Computed values

1. one adsorbed Zn atom on an Ta(110) substrate: r2SCAN+rVV10 (remark: this method missed its lab check on metal adatoms) adatom adsorption energy E_ads (gas-phase atom as zero, negative if bound) -2.013 eV
2. Ge on In's site in free-standing monolayer InSe: rev-vdW-DF2 (remark: not checked against measurements) formation energy when neutral (from diamond-structure Ge and solid In) 1.27 eV
3. B-tantalum(V) oxide, Pd_{i} defect: r2SCAN (remark: this charge state isn't settled) net atomic charge of Pd from Bader analysis, defect charge state +2 1.02 e
4. Rh(CH2CHCH2)(CO)2 + SiH4 → Rh(SiH3)(CO)2 + CH3CHCH2 (silylation, gas phase): transition-state theory with Eckart tunneling on r2SCAN-D4//ωB97X-D3(BJ) (remark: not checked against measurements) log10 of the bimolecular rate constant in cm³/(molecule·s) at 100 °C (high-pressure limit) -18.8, log10 of the bimolecular rate constant in cm³/(molecule·s) at 200 °C (high-pressure limit) -17.6, log10 of the bimolecular rate constant in cm³/(molecule·s) at 300 °C (high-pressure limit) -16.8, log10 of the bimolecular rate constant in cm³/(molecule·s) at 400 °C (high-pressure limit) -16.2
5. gas-phase reaction Mg(OMe)2 → Mg(OMe) + OMe: PBE0-D3(BJ) reactant Mg-O distance to the leaving group 1.756 Å, total Wiberg-Mayer bond index to the leaving ligand 0.30, k_rel (relaxed force constant) of the bond undergoing dissociation 367 N/m, Q_Bader(L), L = leaving ligand, reactant geometry -0.88 e, electronic dissociation energy to unrelaxed fragments 379 kJ mol⁻¹
6. the reaction Co(acac)2(g) + 2 SiH3N(CH3)2(g) → CoSi2(s) + 4 C2H2(g) + 2 HCN(g) + 4 CO(g) + 11 H2(g), acac: acetylacetonate: ωB97M-V with measured sublimation enthalpies and rev-vdW-DF2's formation energy of the solid (remark: this method missed its lab check) reaction enthalpy at 298 K 15.77 eV
7. Ru(C2H5)Cl(CO)3(ads) → Ru(C2H4)Cl(CO)3(ads) + H(ads) on the Ru(0001) surface: harmonic transition-state theory on rev-vdW-DF2 (remark: this method missed its lab check on barriers; a ligand is bound by another atom than usual; further bonds break past the saddle) 200 °C forward rate constant, log10(k/s⁻¹) 3.2, 300 °C forward rate constant, log10(k/s⁻¹) 4.8, 400 °C forward rate constant, log10(k/s⁻¹) 6.0, log10 of the reverse rate coefficient in s⁻¹ per surface site at 300 °C, for unit coverages of the reacting species -0.7
8. the gas-phase reaction Ti(NMe2)4(NH3) → Ti(NMe2)4 + NH3: ωB97M-V//PBE0-D3(BJ) (remark: not checked against measurements; a ligand is only loosely held) BDE at 298 K 13.2 kJ mol⁻¹, ΔG_rxn at 298 K and 1 bar -22 kJ mol⁻¹, ΔG_rxn at 500 K and 1 bar -46 kJ mol⁻¹, ΔG_rxn at 700 K and 1 bar -70 kJ mol⁻¹
9. the (001) twin boundary in monoclinic HfO2: r2SCAN (remark: not checked against measurements; may depend on the cell's size) W_sep 2.94 J/m²
10. oxygen vacancy in amorphous Ga2O3, averaged across samples, E_F at the CBM, relative to half the O2 energy: HISS (remark: a learned potential made the glass; not checked against measurements) combined formation (lowest) and long-range migration energy, E_f + E_b, in the +2 charge state 6.38 eV
11. amorphous InGaZnO4 (a-InGaZnO4), O atom (bonded to 2 In and 1 Zn; 3.62 Å from the defect) at an O vacancy holding two H (charge +2; as one H on metal and a hydroxyl; the missing O was bonded to 2 In and 1 Zn; nearest metals In at 2.0 Å, In at 2.3 Å, Zn at 2.7 Å, Ga at 3.4 Å and Ga at 3.6 Å): r2SCAN (remark: not checked against measurements; a learned potential made the glass; the structure isn't a minimum in HSE06; without the cell's charged background, about 0.2 eV higher per unit of positive charge; with the core hole its sign may differ) initial-state O 1s core-level binding energy shift relative to the O average in the defect-free film -0.35 eV, ΔE_B(O 1s, initial state) with respect to the same site in the defect-free cell -0.09 eV
12. substitutional W–Se vacancy complex, with W at the Mo site, in freestanding monolayer 2H-MoSe2: HSE06 (remark: not checked against measurements) binding energy of the complex (neutral defects, energy cost of separating the pair) 0.01 eV
13. hydroxylated α-Al2O3(0001) (15.3 μ-OH nm⁻²) after adsorbing 4.4 HCl nm⁻², 1.37 nm² slab cell: HSE06//r2SCAN+rVV10 valence band maximum of the slab's upper half relative to vacuum -8.92 eV, lowest unoccupied eigenvalue of the upper half of the slab, aligned to the vacuum level -1.86 eV
14. HfO2, tetragonal, S.G. P42/nmc, cation sites 6.25% Ba and 6.25% Mo, zero pressure, one Hf28Ba2Mo2O64 SQS: HSE06 (remark: not checked against measurements; the tetragonal cell is distorted, and is tetragonal only on average) mean optical dielectric constant 4.47
15. TS2 structure for aqueous-phase Ge–Sn scission of GeF3-SnH3 (a molecular model of GeSn) by the OH⁻ anion, 3 further explicit waters, etchant at 1 mol/L, associative path; at this point: Ge-O forms and Ge-Sn breaks: ωB97M-V/SMD//B3LYP-D4 bond order (Wiberg) of the Ge–Sn linkage to the departing fragment 0.09, IAO charge on the central Ge atom 1.85 e, IAO charge on the leaving Sn -0.15 e, Wiberg bond index of the forming Ge–O bond 0.52
16. oxidative attack of peracetic acid on the Ge–Si bond of GeF3–SiH3 (a cluster mimicking SiGe) in aqueous medium, 3 more waters included explicitly, 1 mol dm⁻³ etchant, oxidation proceeds stepwise: LC-ωPBE-D3(BJ)/SMD//B3LYP-D4 (remark: this method missed its lab check) ΔG_RC relative to isolated reactants (T = 25 °C) 23.2 kJ mol⁻¹, Gibbs energy of the first transition state relative to the separated reactants (Si-O forms, Ge-Si breaks and H transfer, 25 °C) 33.1 kJ/mol, Gibbs energy of the reaction intermediate referenced to the infinitely separated reactants (after bond scission, with no group in its place, 25 °C) -30.1 kJ mol⁻¹, Gibbs energy of the second transition state relative to the separated reactants (2 Ge-O bonds form, O-O breaks and 2 H transfers, 25 °C) 57.3 kJ/mol, relative free energy of the product complex (PC) at 25 °C, with the sum of the isolated reactants set to zero -455.7 kJ mol⁻¹
17. gas-phase dissociation RhCp(PMe3)⁺ → RhCp + PMe3⁺: ωB97M-V//ωB97X-D3(BJ) (remark: not checked against measurements) E_diss at 0 K 3.94 eV
18. gaseous 4-methylamino-3-penten-2-one (Hacnac), C atom (bonded to 3 H and C; C-C 1.49 Å), free molecule: HSE06 ΔSCF on r2SCAN+rVV10 geometries C 1s ionization potential (IP, relative to vacuum, aligned to one experimental line) 291.14 eV, C 1s binding energy shift relative to C bonded to 4 H in gas-phase CH4 0.30 eV
19. clean copper (111) surface, reaction Hf(NMe2)4 → Hf(NMe2)3* + NMe2* (Hf(NMe2)4 = tetrakis(dimethylamido)hafnium) at a full inhibitor layer of hexafluoroacetylacetone (enol) (bound by Hhfac → C5HO2F6* + ½ H2; 2.7 per nm²), 1.48 nm² slab cell, gas phase at 10 Pa: transition-state theory on rev-vdW-DF2//r2SCAN+rVV10 (remark: not checked against measurements; from a constrained structure, not a true saddle; the inhibitors move aside, over an unknown barrier; the product can fall back, so it assumes a further step that takes 1 s; with estimated vibrations) log10 of the site-normalised net rate (s⁻¹) at 150 °C, parallel reactions not considered -35.3, log10 of the site-normalised net rate (s⁻¹) at 250 °C, parallel reactions not considered -32.1, log10 of the site-normalised net rate (s⁻¹) at 350 °C, parallel reactions not considered -29.9
20. 2H-phase MoSe2 (P63/mmc) with 2.08% As-for-Se substitution (dopant concentration 6.7×10²⁰ cm⁻³), layered bulk, periodic dopants (q = 0), undoped r2SCAN+rVV10 cell, w/o SOC: HSE06 on r2SCAN+rVV10 geometries (remark: this method missed its lab check) c-axis optical effective mass of the pure host with the Fermi level rigidly shifted to give the same hole density 1.23 m_0, conductivity effective mass perpendicular to c for the undoped host with rigid bands at the same hole concentration 0.806 m_0
21. bare Mo(110) substrate, ordered monolayer of the phosphonic acid C11H23O3P (R-PO(OH)2 → RPO3H* + ½ H2, R = undec-10-enyl): rev-vdW-DF2 (remark: this kind of calculation missed its lab check) grafting density σ with minimum energy per molecule (σ = 3.58, 4.09 or 4.77) 4.77 molecules/nm²
22. elementary step AlCl3* → AlCl2* + Cl* at the Al/Ir-terminated (110) surface of IrAl: optB88-vdW//rev-vdW-DF2 (remark: this method puts whole depositions too far uphill) Δ_rE for separately adsorbed species 0.02 eV
23. orthorhombic Sc3Cu4Si4 (space group Immm), crystal structure from r²SCAN, cell edges a, b, c in order of increasing length: PBEsol specific Sharvin conductance, (001) plane 0.192 ×10¹⁵ S/m², specific Sharvin conductance, (100) plane 0.319 ×10¹⁵ S/m², specific Sharvin conductance, (010) plane 0.268 ×10¹⁵ S/m², specific Sharvin conductance, (110) plane 0.324 ×10¹⁵ S/m², specific Sharvin conductance, (101) plane 0.310 ×10¹⁵ S/m², specific Sharvin conductance, (011) plane 0.268 ×10¹⁵ S/m²
24. gas-phase reaction MoCl5 + SiH(OSiH3)3 → MoHCl4 + SiCl(OSiH3)3, second reactant: a molecular model of a hydride; surface modeled: silica: transition-state theory with Eckart tunneling on PW6B95-D3(BJ)//ωB97X-D3(BJ) (remark: not checked against measurements) log10 of the bimolecular rate constant in cm³/(molecule·s) at 100 °C (high-pressure limit) -19.8, log10 of the bimolecular rate constant in cm³/(molecule·s) at 200 °C (high-pressure limit) -19.0, log10 of the bimolecular rate constant in cm³/(molecule·s) at 300 °C (high-pressure limit) -18.5, log10 of the bimolecular rate constant in cm³/(molecule·s) at 400 °C (high-pressure limit) -18.1
25. tetragonal La7Ni16 (space group I-42m), at the r2SCAN equilibrium geometry: r2SCAN + SOC + Boltzmann transport with a constant mean free path (remark: not checked against measurements) three-axis-averaged transverse orbital Δρ/ρ(0) at Bℓ = 100 T nm (ℓ the mean free path) 3.9 %, three-axis-averaged transverse orbital Δρ/ρ(0) at Bℓ = 1000 T nm (ℓ the mean free path) 98 %, ordinary (orbital) longitudinal magnetoresistance averaged over three axes at a field–mean-free-path product of 100 T nm 2.0 %, ordinary (orbital) longitudinal magnetoresistance averaged over three axes at a field–mean-free-path product of 1000 T nm 37 %
26. O2 adsorbed on Rh(211): rev-vdW-DF2 (remark: some starts fell apart, so it may be short-lived) zero-point energy change on adsorption (ΔZPE) 0.05 eV, q_Bader(ads) -0.62 e, work function change upon adsorption at one adsorbate per 1.07 nm² 0.40 eV, wavenumber of the stiffest harmonic adsorbate mode 789 cm-1
27. otherwise Cl-covered Si(001)-2×1 with rebonded SB steps, reaction Br* + H* → HBr(g) (recombinative desorption) at two neighbouring rebonded atoms at a step's foot (Si-Br and Ge-H), 4.73 nm² cell: r2SCAN+rVV10 (remark: the saddle may be that of another motion) zero-point correction to the activation barrier -0.05 eV
28. amorphous In-Ga-Zn oxide (In:Ga:Zn = 2:1:2), In atom (with a share of the trapped electrons; neighbours O at 2.19, 2.29, 2.36 and 2.45 Å; nearest metal Zn at 2.55 Å; 2.69 Å from the defect) at interstitial H (charge -1; as a hydroxyl; nearest metals Zn at 2.5 Å, In at 2.7 Å, Ga at 2.7 Å, Ga at 2.9 Å and Ga at 3.0 Å): LAK on r2SCAN geometries (remark: such values missed their lab check, which had only other elements; a learned potential made the glass; it may ionize in a larger cell; metals trap two of the electrons, and in HSE06 such forms are almost never as stable as charge +1; includes a lasting rearrangement of the glass) ¹¹⁵In C_Q -302 MHz, EFG asymmetry parameter η 0.35
29. monoclinic (P21/c) Hf0.5Zr0.5O2 with Yb on 6.25% of the cation sites and compensating vacancies on 1.56% of the O sites, stress-free, one quasi-random Hf15Zr15Yb2O63 cell: PBEsol (remark: not checked against measurements) mean optical dielectric constant 5.05
30. (La, Nb) co-doped monoclinic HfO2 (P21/c) with 6.25% La and 6.25% Nb on the cation sites, zero pressure, one Hf28La2Nb2O64 SQS: HSE06 mean static k value at fixed strain 19.3, lowest principal static κ at fixed strain 15.7, intermediate principal component of the static permittivity tensor (clamped) 20.0, ε_max^S (static, largest principal value) 22.3
31. amorphous In-Ga-Zn oxide (In:Ga:Zn = 2:3:1), O atom (bonded to 2 In, 1 Ga and 1 Zn; 2.92 Å from the defect) at interstitial H (charge -1; as a hydroxyl; nearest metals Zn at 2.4 Å, In at 2.5 Å, In at 2.5 Å, In at 2.6 Å and In at 2.9 Å): r2SCAN (remark: not checked against measurements; a learned potential made the glass; metals trap two of the electrons, and in HSE06 such forms are almost never as stable as charge +1; includes a lasting rearrangement of the glass; without the cell's charged background, about 0.2 eV higher per unit of positive charge; with the core hole its sign may differ) initial-state O 1s core-level binding energy shift relative to the O average in the defect-free film -0.11 eV, ΔE_B(O 1s, initial state) with respect to the same site in the defect-free cell -0.05 eV
32. process e⁻ + Sn(NH2)3 → Sn(NH2)2⁻ + NH2 (DEA, gas phase): CCSD(T)//ωB97X-D3(BJ) (remark: not checked against measurements) minimum energy thermochemically required for the reaction at 0 K 1.10 eV